Simulation summary

Q: What does r2SCAN+rVV10 give for rhombohedral ScOCl [R-3m]?
A: The density ρ is 3.29 g/cm^3, the formation energy with respect to competing phases is -55 meV per atom and the cohesive energy of the solid is 6.14 eV/atom.